compound, space group, system, method, calculated E_gap [eV]
YLa2Sb3O8I2, #107, -, HSE06, 1.99
Cd2BaCs2S4, #12, -, SCAN0, 3.71
LaGaTeSe, Pm, -, DD-r2SCANH, 1.91
Al7Cu2Hf3, #166, -, PBEsol, 0.00
Rh2Cr(010), #63, 6.8 Å film, HSE06, 0.00
Cd3S2Te(010), #43, 12.8 Å film, HSE06, 2.16
Ni2Pd4Ge2Si(010), #38, 5.4 Å film, N12, 0.00
Ru3Nb2Ti(10-10), #164, 15.2 Å film, HSE06, 0.00